{"formula": "cubic scandium(III) oxide", "case": "point defect K_i", "xc": "r²SCAN", "remark": "this charge state isn't settled", "potassium Bader net charge at a total defect charge of -1 [e]": 0.70}
{"formula": "InAl3P4", "sg": "P-43m", "case": "interstitial K, an ordered alloy", "xc": "r²SCAN", "potassium Bader net charge at a total defect charge of +1 [e]": 0.59}